Computed values

gaseous GeH2(C2H4), name: (ethylene)dihydridogermanium; CCSD(T)//ωB97X-D3(BJ) (remark: not checked against measurements); vertical IE: 8.43 eV; IP_ad: 7.88 eV; AEA with rearrangement upon electron attachment: 0.42 eV
gaseous ZrF2Cl, name: chlorodifluorozirconium; B2GP-PLYP-D3(BJ)//ωB97X-D3(BJ); vertical IE: 8.16 eV
gaseous MoH(CO)2, name: dicarbonylhydridomolybdenum; r2SCAN-D4//ωB97X-D3(BJ) (remark: not checked against measurements); vertical IE: 7.93 eV; E(neutral) − E(anion) with both at the neutral equilibrium geometry: 1.27 eV
gaseous InH(NEtMe), name: (ethylmethylamido)hydridoindium; ωB97M-V//ωB97X-D3(BJ) (remark: not checked against measurements); vertical IE: 7.44 eV; IP_ad: 6.21 eV; E(neutral) − E(anion) with both at the neutral equilibrium geometry: 1.10 eV; EA_ad: 1.65 eV; vertical detachment energy (VDE) of the anion: 1.98 eV
gaseous Si(NEt2)(OMe)3, name: (diethylamino)trimethoxysilane; r2SCAN-D4//ωB97X-D3(BJ) (remark: not checked against measurements); vertical IE: 7.89 eV; IP_ad: 7.24 eV
gaseous 1,4-C6H4(NH2)2, name: 1,4-diaminobenzene; ωB97M-V//ωB97X-D3(BJ); vertical IE: 7.13 eV; IP_ad: 6.59 eV
gaseous HfO(OH), name: hydroxooxohafnium; CCSD(T)//ωB97X-D3(BJ) (remark: not checked against measurements); vertical IE: 7.29 eV; IP_ad: 7.23 eV; E(neutral) − E(anion) with both at the neutral equilibrium geometry: 1.66 eV; EA_ad: 1.74 eV; vertical detachment energy (VDE) of the anion: 1.78 eV
gaseous Hf(NH2)4, name: tetraamidohafnium; r2SCAN-D4//ωB97X-D3(BJ) (remark: not checked against measurements); vertical IE: 8.16 eV; IP_ad: 7.88 eV
gaseous Rh(acac)(CO), name: (acetylacetonato)(carbonyl)rhodium; ωB97M-V//ωB97X-D3(BJ) (remark: not checked against measurements); vertical IE: 7.68 eV; IP_ad: 7.45 eV; E(neutral) − E(anion) with both at the neutral equilibrium geometry: 0.88 eV; EA_ad: 1.44 eV
gaseous HfCl2(OH), name: dichloro(hydroxo)hafnium; CCSD(T)//ωB97X-D3(BJ) (remark: not checked against measurements); vertical IE: 7.58 eV; IP_ad: 7.37 eV; E(neutral) − E(anion) with both at the neutral equilibrium geometry: 1.05 eV; EA_ad: 1.17 eV; vertical detachment energy (VDE) of the anion: 1.46 eV
gaseous Rh(PF3), name: (trifluorophosphine)rhodium; B2GP-PLYP-D3(BJ)//ωB97X-D3(BJ) (remark: not checked against measurements); vertical IE: 8.30 eV; IP_ad: 7.94 eV; E(neutral) − E(anion) with both at the neutral equilibrium geometry: 1.47 eV; EA_ad: 1.70 eV; vertical detachment energy (VDE) of the anion: 2.02 eV
gaseous ZrH, name: zirconium monohydride; r2SCAN-D4//ωB97X-D3(BJ) (remark: not checked against measurements; a ground state's spin is unsure); vertical IE: 6.81 eV; IP_ad: 6.80 eV; E(neutral) − E(anion) with both at the neutral equilibrium geometry: 0.59 eV; EA_ad: 0.61 eV
gaseous Ru(NMe2), name: (dimethylamido)ruthenium; CCSD(T)//ωB97X-D3(BJ) (remark: not checked against measurements; not a one-electron transition, so may not be a spectrum's first strong band); vertical IE: 6.81 eV
gaseous AlMe3, name: trimethylaluminium (TMA); ωB97M-V//ωB97X-D3(BJ); vertical IE: 9.79 eV; IP_ad: 8.90 eV
gaseous CHFBr2, name: dibromofluoromethane; CCSD(T)//ωB97X-D3(BJ); vertical IE: 10.78 eV
gaseous SiF2Br2, name: dibromodifluorosilane; PBE0-D3(BJ)//ωB97X-D3(BJ); vertical IE: 11.08 eV; IP_ad: 10.76 eV
gaseous TaO(OMe), name: methoxooxotantalum; CCSD(T)//ωB97X-D3(BJ) (remark: not checked against measurements); vertical IE: 7.42 eV; IP_ad: 7.34 eV; E(neutral) − E(anion) with both at the neutral equilibrium geometry: 0.78 eV; EA_ad: 1.04 eV; vertical detachment energy (VDE) of the anion: 1.41 eV
gaseous GaClBr2, name: dibromochlorogallium; CCSD(T)//ωB97X-D3(BJ); vertical IE: 11.10 eV
gaseous W(PH3), name: (phosphine)tungsten; CCSD(T)//ωB97X-D3(BJ) (remark: not checked against measurements; includes a large, rough spin-orbit shift; a ground state's spin is unsure; the neutral has a lower form); vertical IE: 6.21 eV; IP_ad: 6.19 eV
gaseous Rh(Me-amd)(CO)2, name: dicarbonyl(N,N'-dimethylacetamidinato)rhodium; B2GP-PLYP-D3(BJ)//ωB97X-D3(BJ) (remark: not checked against measurements); vertical IE: 7.84 eV; IP_ad: 7.47 eV; EA_ad: 0.45 eV; vertical detachment energy (VDE) of the anion: 1.51 eV
gaseous SiMe2F2, name: difluorodimethylsilane; PBE0-D3(BJ)//ωB97X-D3(BJ) (remark: not checked against measurements); vertical IE: 11.14 eV; IP_ad: 10.41 eV
gaseous SbF5, name: antimony pentafluoride; ωB97M-V//ωB97X-D3(BJ) (remark: not checked against measurements; unsure, as CCSD(T) disagrees); vertical IE: 15.31 eV; E(neutral) − E(anion) with both at the neutral equilibrium geometry: 1.72 eV
gaseous TiCl2(NH2), name: amidodichlorotitanium; B2GP-PLYP-D3(BJ)//ωB97X-D3(BJ) (remark: not checked against measurements); vertical IE: 8.06 eV; IP_ad: 7.91 eV; E(neutral) − E(anion) with both at the neutral equilibrium geometry: 0.75 eV; EA_ad: 1.18 eV; vertical detachment energy (VDE) of the anion: 1.74 eV
gaseous AlH3(thf), name: trihydrido(tetrahydrofuran)aluminium; ωB97M-V//ωB97X-D3(BJ) (remark: not checked against measurements); vertical IE: 9.76 eV; IP_ad: 8.44 eV